ZrMnCoGe in F-43m by LDA => lowest q = 0 optical phonon frequency ν_opt (minus sign if imaginary) 200.8 cm-1
IrPd in P-6m2 by HSE06 => lowest q = 0 optical phonon frequency ν_opt (minus sign if imaginary) 105.7 cm-1